Simulation summary

Calculations on PbZrO3 (space group Amm2) (-1% biaxial strain in the (001) plane) with PBE yield a hole mass (harmonic mean over directions) of 0.611 m_e, an energy relative to the unstrained cell of 2.562 meV/atom and a mean in-plane stress, positive in tension of -2.553 GPa. Calculations on a 2D sheet of SnPt2S2Te3Se (uniaxial ε = +2.4% along the shortest lattice translation) with r2SCAN (remark: doubtful) yield a hole mass (harmonic mean over directions) of 0.893 m_e. Calculations on Pb3HfZr2O9 (space group P3m1, no. 156) (+3% (0001) biaxial strain) with PBEsol (remark: doubtful) yield a hole mass (harmonic mean over directions) of 0.871 m_e. Calculations on tetragonal LiInO2 (at a pressure of 10 GPa) with PBEsol (remark: doubtful) yield a hole mass (harmonic mean over directions) of 0.859 m_e. With PBEsol, we obtain for LaSbIn2O6 (space group R32) a hole mass (harmonic mean over directions) of 1.532 m_e. With PBEsol, we obtain for paraelectric SrBi2Ta2O9 (space group I4/mmm, no. 139) a hole mass (harmonic mean over directions) of 1.520 m_e. Calculations on perovskite BaSnO3 (-1.5% [001] uniaxial strain) with revPBE (remark: doubtful) yield a hole mass (harmonic mean over directions) of 1.044 m_e. Calculations on Mg4AlNbO8 (space group I-4, no. 82) with RPBE (remark: doubtful) yield a hole mass (harmonic mean over directions) of 3.140 m_e. Calculations on Na3PO4 (space group I-42m, no. 121) with LDA (remark: doubtful) yield a hole mass (harmonic mean over directions) of 6.668 m_e. With PBE+D3, we obtain for double perovskite Cs2CuBiCl6 (space group Fm-3m) (at 4 GPa) a hole mass (harmonic mean over directions) of 0.413 m_e. With PW91, we obtain for AuCuGa2O4 (space group P-6m2) a hole mass (harmonic mean over directions) of 0.432 m_e. Calculations on RuO4 (space group C2/c) (+0.75% biaxial strain in the (100) plane) with rev-vdW-DF2 (remark: doubtful) yield a hole mass (harmonic mean over directions) of 4.386 m_e. Calculations on LaLuTa2S8 (space group Cm) (on the lattice of LaScTa2S8) with PBE yield a hole mass (harmonic mean over directions) of 2.018 m_e. Calculations on NaBaCeSbO6 (space group F-43m, no. 216) (-1% [111] uniaxial strain) with PBEsol (remark: doubtful) yield a hole mass (harmonic mean over directions) of 1.889 m_e. With LDA, we obtain for Ca4Al2TaNbO12 (space group I4/mmm, no. 139) (remark: doubtful) a hole mass (harmonic mean over directions) of 1.320 m_e. Calculations on YF3 (space group Fm-3m, no. 225) (constrained to the BiF3 lattice) with PBE yield a hole mass (harmonic mean over directions) of 2.815 m_e. Calculations on Al4B3P7 (space group Cm, no. 8) (+0.5% (001) biaxial strain) with PBE (remark: doubtful) yield a hole mass (harmonic mean over directions) of 0.350 m_e. Calculations on MgCd2Zn3Se6 (space group P31m, no. 157) (-1.2% [1-100] uniaxial strain) with LDA yield a hole mass (harmonic mean over directions) of 0.260 m_e, an energy relative to the unstrained cell of 0.642 meV/atom and a uniaxial stress, positive in tension of -0.724 GPa. With r2SCAN, we obtain for high quartz (SiO2) (remark: doubtful) a hole mass (harmonic mean over directions) of 2.971 m_e. With PBE, we obtain for GeO2 (space group C2221, no. 20) (remark: doubtful) a hole mass (harmonic mean over directions) of 3.752 m_e. With PBEsol, we obtain for Y2Ga3AlN6 (space group P3m1, no. 156) a hole mass (harmonic mean over directions) of 0.649 m_e. Calculations on PbZnTe2 (space group P3m1) with LDA (remark: doubtful: the gap is so narrow that the bands may be inverted) yield a hole mass (harmonic mean over directions) of 0.321 m_e. With GLLB-SC, we obtain for GeSiO4 (space group Cmmm, no. 65) a hole mass (harmonic mean over directions) of 1.379 m_e. Calculations on Al4Te2SeS (space group P3m1) with PBE+D3(BJ) yield a hole mass (harmonic mean over directions) of 0.381 m_e. Calculations on a 2D sheet of PbTiBr6 (uniaxially strained by +3.2% along a shortest lattice vector, transverse dimensions unchanged) with GLLB-SC yield a hole mass (harmonic mean over directions) of 1.402 m_e. Calculations on Mg2GaAl3O8 (space group C2/m, no. 12) (-0.8% (100) biaxial strain) with PBE (remark: doubtful) yield a hole mass (harmonic mean over directions) of 1.116 m_e. Calculations on Sr2BiNbO6 (space group I4/m, no. 87) with revTPSS yield a hole mass (harmonic mean over directions) of 0.406 m_e. Calculations on Bi2ScAlO6 (space group P4/mmm, no. 123) (at a pressure of 1.5 GPa) with PBEsol (remark: doubtful) yield a hole mass (harmonic mean over directions) of 1.488 m_e. Calculations on AlBiFe2O6 (space group R3, no. 146) with r2SCAN yield a hole mass (harmonic mean over directions) of 1.410 m_e and a largest spin moment on one atom of 3.959 μB. Calculations on KAlF4 (space group I-4m2, no. 119) with r2SCAN yield a hole mass (harmonic mean over directions) of 4.048 m_e. With r2SCAN, we obtain for Na3LiBr4 (space group P-43m) (remark: doubtful) a hole mass (harmonic mean over directions) of 1.832 m_e. With PBEsol, we obtain for Y4ZnN4O (space group P-43m, no. 215) a hole mass (harmonic mean over directions) of 0.785 m_e.